Computed values

NbSiAs [P4/nmm], under biaxial strain of -2% in the (110) plane by DFT (PBEsol) => e-ph coupling constant 0.192, electronic mean free path ℓ at 300 K 13.13 nm